| compound | system | theory | remark | result |
|---|---|---|---|---|
| P21/c Hf₀.₅Zr₀.₅O₂ with 6.25% of the cations replaced by Si | on a (111) polar-phase template at -1% epitaxial strain, in its own energetically favored orientation, one Hf₁₅Zr₁₅Si₂O₆₄ quasirandom configuration | DFT-PBEsol | not checked against measurements; the monoclinic phase is strongly distorted | average low-frequency dielectric constant at constant strain 23.7; out-of-plane static dielectric constant at constant strain, long axis about 55° and twofold axis about 55° off the film normal, the normal lying in its acute angle 21.4; average high-frequency dielectric constant ε∞ 5.04; lowest principal low-frequency permittivity at constant strain, electronic plus ionic 16.9; middle eigenvalue of the static dielectric tensor at fixed strain 23.3; highest principal component of the static clamped-strain permittivity 31.0 |
| monoclinic (P21/c) HfO₂ with Sc on 3.12% of cation sites and F on 1.56% of anion sites | unstressed, disorder represented by a single Hf₃₁ScO₆₃F quasirandom cell | r²SCAN+rVV10 | - | average low-frequency dielectric constant at constant strain 17.1; lowest principal low-frequency permittivity at constant strain, electronic plus ionic 14.1; middle eigenvalue of the static dielectric tensor at fixed strain 17.8; highest principal component of the static clamped-strain permittivity 19.4 |
| monoclinic (P21/c) ZrO₂ where La and Si occupy 6.25% and 3.12% of the cation sites and compensating vacancies occupy 1.56% of the O sites | unstressed, disorder represented by a single Zr₂₉La₂SiO₆₃ quasirandom cell | DFT-HSE06 | - | average low-frequency dielectric constant at constant strain 20.0; lowest principal low-frequency permittivity at constant strain, electronic plus ionic 17.0; middle eigenvalue of the static dielectric tensor at fixed strain 20.4; highest principal component of the static clamped-strain permittivity 22.6 |
| Pca2₁ HfO₂ with 6.25% Mg on cation sites, compensated by vacancies on 3.12% of O sites | (111) film, in-plane biaxial strain +2%, a single quasi-random Hf₃₀Mg₂O₆₂ configuration | DFT-r2SCAN | not checked against measurements | average low-frequency dielectric constant at constant strain 24.3; static dielectric constant perpendicular to the film plane at constant strain 24.0; average high-frequency dielectric constant ε∞ 4.56; static dielectric constant along the long a axis at fixed strain 20.6; clamped static relative permittivity along b 25.6; static dielectric constant parallel to the polarization axis c at constant strain 26.8 |
| tetragonal (P42/nmc) ZrO2 with Ta on 6.25% of the cation sites and N on 3.12% of the anion sites | stress-free, one quasi-random Zr30Ta2O62N2 cell | DFT-r2SCAN | the same calculation in r2SCAN+rVV10 missed its lab check | average low-frequency dielectric constant at constant strain 52.2; lowest principal low-frequency permittivity at constant strain, electronic plus ionic 19.1; middle eigenvalue of the static dielectric tensor at fixed strain 65.6; highest principal component of the static clamped-strain permittivity 71.8 |
| t-HfO₂:La (P42/nmc) with 12.5% La on the cation sublattice and 3.12% charge-compensating V_O on the O sublattice | on a (111) polar-phase template at 0% epitaxial strain, in its own energetically favored orientation, one Hf₂₈La₄O₆₂ quasirandom configuration | r²SCAN+rVV10 | this method missed its lab check; the tetragonal cell is distorted, and is tetragonal only on average; nearer to cubic than to tetragonal | average low-frequency dielectric constant at constant strain 30.0; static ε^S33 in the film frame, fourfold axis at ~55° to the film normal 26.7; lowest principal low-frequency permittivity at constant strain, electronic plus ionic 24.1; middle eigenvalue of the static dielectric tensor at fixed strain 24.8; highest principal component of the static clamped-strain permittivity 41.1 |
| t-Hf₀.₅Zr₀.₅O₂:Er (P42/nmc) with 12.5% Er on the cation sublattice and 3.12% charge-compensating V_O on the O sublattice | unstressed, disorder represented by a single Hf₁₄Zr₁₄Er₄O₆₂ quasirandom cell | DFT-PBEsol | the same calculation in r2SCAN+rVV10 missed its lab check | average low-frequency dielectric constant at constant strain 33.0; lowest principal low-frequency permittivity at constant strain, electronic plus ionic 27.1; middle eigenvalue of the static dielectric tensor at fixed strain 34.8; highest principal component of the static clamped-strain permittivity 37.3 |
| Si-doped monoclinic HfO₂ (P21/c) with 3.12% of cation sites doped and uncompensated O vacancies on 3.12% of O sites | unstressed, disorder represented by a single Hf₃₁SiO₆₂ quasirandom cell | r²SCAN+rVV10 | not checked against measurements | average low-frequency dielectric constant at constant strain 18.1; average high-frequency dielectric constant ε∞ 4.88; lowest principal low-frequency permittivity at constant strain, electronic plus ionic 14.4; middle eigenvalue of the static dielectric tensor at fixed strain 18.0; highest principal component of the static clamped-strain permittivity 21.8 |
| tetragonal (P42/nmc) ZrO₂ co-doped with 6.25 at.% Al and 6.25 at.% Ta (cation basis) | on a (001) polar-phase template at -2% epitaxial strain, in its own energetically favored orientation, one Zr₂₈Al₂Ta₂O₆₄ quasirandom configuration | r²SCAN+rVV10 | this method missed its lab check; the tetragonal cell is distorted, and is tetragonal only on average | average low-frequency dielectric constant at constant strain 36.2; clamped out-of-plane static dielectric constant with the c axis lying in the film plane 48.9; lowest principal low-frequency permittivity at constant strain, electronic plus ionic 18.7; middle eigenvalue of the static dielectric tensor at fixed strain 40.0; highest principal component of the static clamped-strain permittivity 49.8 |
| anatase TiO₂:V,N (2 V replacing Ti, 2 N replacing O, 8-formula-unit cell) | lowest-energy configuration found, relaxed to zero stress, space group P21, parent anatase axes with a ≤ b, single domain at 0 K and constant strain | DFT (LDA) | the same calculation in r2SCAN+rVV10 missed its lab check; the cell is polar, so this may be a frozen ferroelectric's response | average static dielectric constant 39.0; static relative permittivity along the a axis 43.3; static dielectric constant along b 43.3; c-axis static dielectric constant 30.6 |
| perovskite-type GdScO₃ | single-domain Pnma film, (001) epitaxy, isotropic in-plane strain 0%, pseudocubic b ≥ a, lattice vectors held fixed, 0 K | DFT-PBEsol | not checked against measurements; functionals give different space groups | average static dielectric constant 25.7; out-of-plane static dielectric constant 24.4; static relative permittivity along the a axis 24.2; static dielectric constant along b 28.5; c-axis static dielectric constant 24.3 |
| Pca2₁ Hf₀.₅Zr₀.₅O₂ with 12.5% In on cation sites, compensated by vacancies on 3.12% of O sites | unstressed, disorder represented by a single Hf₁₄Zr₁₄In₄O₆₂ quasirandom cell | DFT (LDA) | the polar phase is strongly distorted | average low-frequency dielectric constant at constant strain 28.9; static dielectric constant along the long a axis at fixed strain 21.8; clamped static relative permittivity along b 28.7; static dielectric constant parallel to the polarization axis c at constant strain 36.2 |
| polar o-Hf₀.₅Zr₀.₅O₂ co-doped on the cation sublattice with Gd (6.25%) and Ta (6.25%) | unstressed, disorder represented by a single Hf₁₄Zr₁₄Gd₂Ta₂O₆₄ quasirandom cell | DFT (LDA) | - | average low-frequency dielectric constant at constant strain 23.5; static dielectric constant along the long a axis at fixed strain 20.7; clamped static relative permittivity along b 26.0; static dielectric constant parallel to the polarization axis c at constant strain 23.6 |
| monoclinic (P21/c) Hf0.5Zr0.5O2 with Y on 6.25% of the cation sites and compensating vacancies on 1.56% of the O sites | stress-free, one quasi-random Hf15Zr15Y2O63 cell | DFT-PBEsol | - | average low-frequency dielectric constant at constant strain 19.0; lowest principal low-frequency permittivity at constant strain, electronic plus ionic 16.1; middle eigenvalue of the static dielectric tensor at fixed strain 19.6; highest principal component of the static clamped-strain permittivity 21.3 |
| Hf₀.₅Zr₀.₅O₂ with the monoclinic P21/c structure, La acceptors on 6.25% of the cation sublattice, O-site vacancies (1.56%) providing charge compensation | on a (111) polar-phase template at +2% epitaxial strain, in its own energetically favored orientation, one Hf₁₅Zr₁₅La₂O₆₃ quasirandom configuration | r²SCAN+rVV10 | not checked against measurements | average low-frequency dielectric constant at constant strain 20.5; out-of-plane static permittivity at fixed strain, long axis about 55° and twofold axis about 55° from the film normal, with the normal inside the obtuse monoclinic angle 21.0; average high-frequency dielectric constant ε∞ 4.85; lowest principal low-frequency permittivity at constant strain, electronic plus ionic 17.7; middle eigenvalue of the static dielectric tensor at fixed strain 21.2; highest principal component of the static clamped-strain permittivity 22.6 |
| t-Hf₀.₅Zr₀.₅O₂:Ca (P42/nmc) with 3.12% Ca on the cation sublattice and 1.56% charge-compensating V_O on the O sublattice | on a (111) polar-phase template at +2% epitaxial strain, in its own energetically favored orientation, one Zr₁₆Hf₁₅CaO₆₃ quasirandom configuration | DFT (LDA) | the same calculation in r2SCAN+rVV10 missed its lab check; the tetragonal cell is distorted, and is tetragonal only on average; linear only in small fields | average low-frequency dielectric constant at constant strain 36.8; static ε^S33 in the film frame, fourfold axis at ~55° to the film normal 28.2; lowest principal low-frequency permittivity at constant strain, electronic plus ionic 20.7; middle eigenvalue of the static dielectric tensor at fixed strain 37.2; highest principal component of the static clamped-strain permittivity 52.4 |